First-principles data

We ran r2SCAN+D3(BJ)-ATM on the (100) surface of YPd2Ga (space group Pnma) (7.3 Å film) and found that its surface energy per unit area is 1.78 J m⁻².
We ran MACE-MPA-0+D3(BJ) (machine-learned potential) on the (110) surface of Sb2OS2 (space group Cmc21) (11.1 Å film) and found that its surface energy per unit area is 0.46 J m⁻².
We ran DFT-PBEsol on Nb2HfN(101) (space group P4/nmm, tetragonal) (9.3-Å-thick slab) and found that its surface energy per unit area is 2.59 J m⁻².
When Sn2CdPb2S5(11-20) (space group R-3m, rhombohedral) (8.1-Å-thick slab) is calculated with DFT (LDA) (remark: doubtful: it includes the strain energy of another functional's geometry), the surface energy per unit area is 0.42 J m⁻².
When TaTi(100) (space group P4/nmm, tetragonal) (8.2-Å-thick slab) is calculated with DFT-r2SCAN, the surface energy per unit area is 2.09 J m⁻².
We ran SG4 on the (101) surface of TaRu5Si4 (space group P4/mmm) (8.6 Å film) (remark: doubtful: it includes the strain energy of another functional's geometry) and found that its surface energy per unit area is 3.16 J m⁻².
When the (110) surface of FeRhPdZn (space group F-43m) (8.4 Å film) is calculated with MACE-MPA-0 (machine-learned potential), the surface energy per unit area is 1.50 J m⁻².
We ran DFT-HSE06 on rutile SnO2(101) (10.7-Å-thick slab) and found that its surface energy per unit area is 1.63 J m⁻².
When the (100) surface of FeCoHfSi2 (space group I-4m2) (3.8 Å film) is calculated with PET-OMat-S (machine-learned potential), the surface energy per unit area is 2.18 J m⁻².
When the (100) surface of V8Au (space group I4/mmm) (13.3 Å film) is calculated with DFT-HSE06 (remark: doubtful: it includes the strain energy of another functional's geometry), the surface energy per unit area is 2.98 J m⁻².
We ran PET-OMat-S (machine-learned potential) on the (11-20) surface of Mg3Y2Au4 (space group P-3m1) (9.5 Å film) and found that its surface energy per unit area is 0.88 J m⁻².
We ran rev-vdW-DF2 on PtLa3Te2(100) (space group I4/mmm, tetragonal) (4.5-Å-thick slab) (remark: doubtful: it includes the strain energy of another functional's geometry) and found that its surface energy per unit area is 0.87 J m⁻².
When CuLa3(110) (space group P4/mmm, tetragonal) (7.7-Å-thick slab) is calculated with DFT-HSE06 (remark: doubtful: it includes the strain energy of another functional's geometry), the surface energy per unit area is 0.73 J m⁻².
When Al2CaSe4(100) (space group I422, tetragonal) (3.7-Å-thick slab) is calculated with DFT-PBEsol, the surface energy per unit area is 0.22 J m⁻².
When In2Hf6N(0001) (space group P-3m1, trigonal) (10.2-Å-thick slab) is calculated with rev-vdW-DF2 (remark: doubtful: it includes the strain energy of another functional's geometry), the surface energy per unit area is 2.00 J m⁻².
When AlBN2(100) (space group P-4m2, tetragonal) (4.2-Å-thick slab) is calculated with DFT-HSE06, the surface energy per unit area is 2.46 J m⁻².